r2SCAN run on In at the Rh Σ3 (112)[1-10] symmetric tilt GB (fcc), one solute atom per 0.71 nm² (remark: this method missed its lab check) finished: solute binding energy at the most stable site relative to a substitutional site in bulk Rh, negative if bound = -0.36 eV
RPBE run on Ta at the coincidence interface of Rh(111) with Ta-terminated WC-type TaN(0001), one solute atom per 1.00 nm², matched at 16:13 surface cells, rotated by 13.9°, TaN strained by 1.5% and 1.5% (remark: not checked against measurements; an idealized interface, with no sites tried inside the TaN) finished: solute binding energy at the most stable site relative to a substitutional site in bulk Rh, negative if bound = 0.16 eV